Calculated properties

| crystal | symmetry | method | result |
|---|---|---|---|
| Rb4PdP2S8 | P-1 | r2SCAN+rVV10 shifted to the HSE06 gap | n (λ = 589 nm, E at 27° to b) 2.03; n (λ = 589 nm, E at 11° to a) 2.04; refractive index n for 589 nm light polarised at 36° to the c axis 2.30 |
| PdAu | P2/m | DFT-r2SCAN | density of states at the Fermi level with spin-orbit coupling 0.64 per eV per atom |
| Ga2MoO4(SeO3)2 | Pnma | r2SCAN with spin–orbit coupling | energy separation of the spin-split valence bands 0.00 meV; VB spin-splitting coefficient α 0.00 eV Å; conduction-band spin splitting 0.00 meV; conduction-band spin-splitting constant α 0.00 eV Å |
| Sc2Zr2Ir3 | R-3m | DFT-r2SCAN | density of states at the Fermi level with spin-orbit coupling 0.36 per eV per atom; cohesive energy with SOC 6.45 eV per atom |
| Rb8Au5Cl | I-4 | DFT-r2SCAN | mean Bader effective charge Q_B of Rb 0.74 e; mean Bader effective charge Q_B of Au -1.01 e; mean Bader effective charge Q_B of Cl -0.89 e |
| BaLaNiTe3 | Cmcm | r2SCAN+rVV10 | electron mass parallel to the a-axis 1.4 m_0; conduction-band effective mass along b 1.7 m_0; electron effective mass along the c axis 1.9 m_0 |
| FrCdCl3 | Pm-3m | r2SCAN+rVV10 | valence-band separation E_v1 − E_v2 0.00 eV |
| Cu6ZrWS8 | F-43m | DFT-r2SCAN | heat of formation -0.65 eV per atom |